## AuGa(001) surface (space group Pnma, no. 62), 12.9 Å thick
PET-OMAD-S (machine-learned potential) results
surface energy: 0.96 J/m2

## ordered GeS0.5Te0.5(11-20) surface (space group R3m, no. 160), 6.0 Å thick
DFT (LDA) results
surface energy: 0.56 J/m2

## rock-salt stannous telluride(001) surface, 18.9 Å thick
DFT-PBEsol results
surface energy: 0.24 J/m2

## M-type lutetium orthotantalate(010) surface (space group C2/c, no. 15), 5.4 Å thick
DFT-PBE results
surface energy: 1.31 J/m2